Computed values

| crystal | case | theory | remark | solution energy relative to rock-salt SrO and monoclinic ZrO<sub>2</sub> [eV per Sr] |
|---|---|---|---|---|
| a free-standing (111) film of 6 cation layers cut from polar orthorhombic (Pca21) ZrO2 | polar axis c, with 1 × (OH⁻ added on the positive face and H⁺ added on the negative face), doped with 1 Sr for Zr and 1 O vacancy per 46 Å² cell, dopants in the outermost cation layer at the polarization's negative face | one-shot HSE06 on r²SCAN+rVV10 orbitals and geometries | not checked against measurements; includes a lasting rearrangement of the host | -1.347 |